Simulation summary

When LaScB2Se6 in R-3 is calculated with DFT (PBEsol), the hole conductivity effective mass (directional harmonic mean) is 0.494 m0.

When Fe₃Co₂Ni₇ in No. 47 is calculated with EAM (force field), the min. optical phonon freq. at Γ (imag. as negative) is 106.7 1/cm.

We ran PET-OMat-S (machine-learned potential) on Ag₆STeCl₂ in No. 5 and found that its atomic volume is 24.7 A^3/atom.

We ran DFT (PBE) on GaSbO₄ in No. 152 and found that its D_calc is 4.297 g cm⁻³, its mean nearest-neighbour distance is 1.866 Å, its unit-cell parameter a is 5.297 Å, its c lattice constant is 12.19 Å and its average nearest-neighbor distance at the 4-coordinate Sb site is 1.903 Å. When GaSbO4 (tetragonal, P42/mnm) is measured, the density is 6.54 g/cm³ (powder, experimental density).

When WNiSi in No. 38 (at 12 GPa) is calculated with DFT (PBEsol), the density of states N(E) averaged over approximately EF ± 0.4 eV is 0.569 states/eV per atom.

We ran PBE+D3(BJ) on gray selenium (Se) (+1% biaxial strain in the (11-20) plane) and found that its strain perpendicular to the (112̄0) plane is -0.959 %.

We ran r2SCAN meta-GGA on Sb₄Se₃SI₄ in No. 6 (+2% uniaxial strain along [100]) and found that its calculated lowest direct bandgap is 1.679 eV.

We ran MACE-MPA-0+D3(BJ) (machine-learned potential) on cinnabar-type CdTe (on the lattice of HgTe) and found that its isotropic shear modulus μ (Hill approximation) is 17.10 GPa, its E_Hill is 45.81 GPa, its stiffness matrix element C11 is 63.41 GPa, its stiffness matrix element C12 is 30.24 GPa, its stiffness matrix element C13 is 42.16 GPa and its stiffness matrix element C33 is 82.59 GPa. Measurements on unstrained CdTe (F-43m) find a shear modulus of 14.2 GPa. Measurements on unstrained CdTe (zincblende, F-43m) find a Young's modulus of 37 GPa.

When SnZr₂CGe₂ in No. 119 is calculated with r2SCAN meta-GGA, the density of states N(E) averaged over approximately EF ± 0.2 eV is 0.386 states/eV per atom.

When ordered In₀.₄Ga₀.₆Sb₀.₂As₀.₈ in No. 160 is calculated with r2SCAN meta-GGA, the atomic volume is 26.3 A^3/atom.

When CsTlCrO₃ in No. 63 is calculated with PBE+U, the ΔEf is -1.67 eV/atom.

We ran PET-OMAD-S (machine-learned potential) on Na₂HfMoO₆ in No. 146 and found that its stiffness matrix element C44 is 51.71 GPa, its Poisson's ratio (Hill) is 0.283, its polycrystalline longitudinal sound velocity is 5.972 km/s, its aggregate shear-wave velocity VS is 3.283 km/s and its elastic-constant Debye temperature TD is 476.5 K.

When a 2D sheet of TaSnTe₄ is calculated with DFT-LDA (remark: doubtful: it includes the strain energy of another functional's geometry), the ΔEf is -0.12 eV/atom.

When ScAl₃O₆ in No. 146 (+3.6% uniaxial strain along [0001], other dimensions held) is calculated with r2SCAN meta-GGA, the calculated lowest direct bandgap is 5.854 eV.

When PtS₂ in No. 164 (-0.8% biaxial strain in the (0001) plane) is calculated with PBE+D3(BJ), the min. optical phonon freq. at Γ (imag. as negative) is 296.7 1/cm.

When WReS₃Te in No. 156 is calculated with rev-vdW-DF2, the D_calc is 8.514 g cm⁻³, the mean nearest-neighbour distance is 2.468 Å, the unit-cell parameter a is 3.199 Å, the c lattice constant is 13.07 Å and the average nearest-neighbor distance at the 6-coordinate Re site is 2.588 Å.